* Ir2PtCoGe2Si6 (#6), -3% biaxial strain in the (001) plane: MACE-MPA-0 (machine-learned potential) elastic strain energy 13.51 meV/atom, average in-plane stress (tensile positive) -4.658 GPa
* AlNiCo2 (#225), +1.6% uniaxial strain along [111], other dimensions held: DFT-PBEsol M_orb for the most magnetic atomic species 0.033 Bohr magnetons, elastic strain energy 3.303 meV/atom, uniaxial stress (+ tensile, − compressive) 6.332 GPa
* AlCoU (#189), +1.5% biaxial strain in the (0001) plane: PET-OMat-S (machine-learned potential) volume per atom 16.8 Å^3/atom
* BiNa2Cs (#166): HSEsol volume per atom 38.7 Å^3/atom
* Y4Al5Zn (Amm2), +1% uniaxial strain along [100]: HSEsol density of states N(E) averaged over approximately EF ± 0.2 eV 0.610 states/eV per atom, elastic strain energy 0.861 meV/atom, uniaxial stress (+ tensile, − compressive) 1.349 GPa
* Ca4Zn2N2BiSb (#123): TM density of states N(E) averaged over approximately EF ± 0.2 eV 0.098 states/eV per atom
* Hf3Fe (Cmcm): DFT-PBEsol E_f -0.17 eV atom⁻¹
* C4F6 (#166): SevenNet-l3i5+D3(BJ) (machine-learned potential) lowest ω_opt(Γ) (< 0 if imaginary) -48.21 1/cm
* TaHfBa2O6 (#123), +1% biaxial strain in the (110) plane: MACE-MPA-0 (machine-learned potential) volume per atom 14.7 Å^3/atom
* Ca3In4O9 (R32): DFT-PBEsol volume per atom 13.8 Å^3/atom
* Mn2B3 (Cmcm), spins ferromagnetic: DFT-PBEsol lattice parameter a 2.898 Å, unit-cell parameter b 17.78 Å, c-axis length 2.945 Å, mass density 6.229 g cm⁻³, mean nearest-neighbour distance 1.896 Å
* InPd6Te (P4/mmm), +2% uniaxial strain along [110], other dimensions held: DFT-r2SCAN mean nearest-neighbour distance 2.841 Å, shortest Pd–neighbor distance in the first coordination shell 2.841 Å, distance from palladium to the furthest atom in its first coordination sphere 2.898 Å